According to r2SCAN shifted to the HSE06 gap, monoclinic O7P2Rb2Sr [C2/c] has an index of refraction at 589 nm almost perpendicular to the ab-plane of 1.57, a n (λ = 589 nm, E at 7° to a) of 1.59 and a refractive index along the b axis at 589 nm of 1.60. At the r2SCAN level, SrLaIr2Ge4 [Amm2] shows a real part of the dielectric function at 633 nm of -2.6 and a dielectric loss factor ε″ at 633 nm wavelength of 15. At the r2SCAN+rVV10 level, monoclinic C18H22Cl4N10O3Re2 [C2/m] shows an E(VB) − E(VB−1) of 0.07 eV. According to r2SCAN, tetragonal InPd5Zn4 [P4/mmm] has a reflectivity for light of wavelength 450 nm of 41 %, a reflectivity for light of wavelength 550 nm of 54 %, a reflectivity for light of wavelength 633 nm of 67 % and a reflectivity for light of wavelength 650 nm of 70 %. According to r2SCAN, tetragonal AuF4Sr [I4/mcm] has a Sr-site V_zz of 4.10 ×10²¹ V/m², a Sr-site field-gradient asymmetry parameter of 0.00, a Sr quadrupolar coupling constant C_Q (absolute value) of 30.2 MHz, a highest ν_NQR(Sr) of 5.04 MHz, a F-site V_zz of 11.4 ×10²¹ V/m² and a F-site field-gradient asymmetry parameter of 0.18. According to r2SCAN+rVV10, C12H16FNO4 [P-1] has a rigidity modulus of 6.3 GPa, an elastic modulus of 16.3 GPa, a transverse contraction ratio of 0.30, a density of 1.50 g/cc, a bulk modulus under hydrostatic loading of 12.7 GPa and an A^U of 2.4. According to r2SCAN, monoclinic Nb2PtS5 [C2/m] has a reflectivity for light of wavelength 450 nm of 38 %, a reflectivity for light of wavelength 550 nm of 34 %, a reflectivity for light of wavelength 633 nm of 32 % and a reflectivity for light of wavelength 650 nm of 31 %. At the r2SCAN level, monoclinic As2V3 [C2/m] shows a plasma energy ħω_p of 1.57 eV, a Fermi-surface rms average of v_F of 1.77 ×10⁵ m/s, a ρ·λ of 38.1 ×10⁻¹⁶ Ω m², a minimum plasma frequency of 1.25 eV, a largest principal plasma frequency of 1.78 eV and a ρλ product along the best axis of 30.9 ×10⁻¹⁶ Ω m². At the r2SCAN level, Rb7CuAu4O2 [Immm] shows an O quadrupolar coupling constant C_Q (absolute value) of 3.30 MHz and a highest ν_NQR(O) of 0.988 MHz. According to r2SCAN, Al3ClK4O12Si3 sodalite has a mean Bader effective charge Q_B of K of 0.87 e, a mean Bader effective charge Q_B of Al of 2.59 e, a mean Bader effective charge Q_B of Si of 3.34 e, a mean Bader effective charge Q_B of O of -1.70 e and a mean Bader effective charge Q_B of Cl of -0.86 e. At the HSE06 level, BaV10S16 [P-1] shows a calculated VBM–CBM gap of 1.17 eV. According to r2SCAN+rVV10, monoclinic Cl8H2HfTl [C2/m] has a real part of the dielectric function at 633 nm of 3.3 and a dielectric loss factor ε″ at 633 nm wavelength of 0.44. According to r2SCAN+rVV10, monoclinic C16H12F5NO2 [P21] has a number of 2p electrons per nitrogen atom in filled states of 3.6, a DOS-weighted average of E − E_VBM over occupied N 2p states of -5.90 eV, a number of 2p electrons per fluorine atom in filled states of 5.0 and a DOS-weighted average of E − E_VBM over occupied F 2p states of -6.90 eV. At the r2SCAN level, orthorhombic Rh3Sr2 [Cmce] shows a N(E_F) of 0.66 per eV per atom. At the r2SCAN level, tetragonal In2PdY [I4mm] shows a first-neighbor distance r(Pd–In) of 2.74 Å and a first-neighbor distance r(Y–Pd) of 2.98 Å. At the r2SCAN level, hexagonal CHfSeZr [P63mc] shows a mean Bader atomic volume of hafnium of 12.7 Å³, a mean Bader atomic volume of zirconium of 13.2 Å³, a mean Bader atomic volume of carbon of 15.1 Å³ and a mean Bader atomic volume of selenium of 23.8 Å³.